| Crystal | Symmetry | System | Theory | Shortest Rh-Ag distance [Å] | Displacement of Rh off the lattice site [Å] |
|---|---|---|---|---|---|
| cubic elemental silver | Fm-3m, cubic | substitutional In-Rh pair (both on Ag sites), 5.05 Å pair in a 108-site cell, parent sites 5.03 Å apart, 2 host atoms common to both first shells | r²SCAN | 2.86 | 0.02 |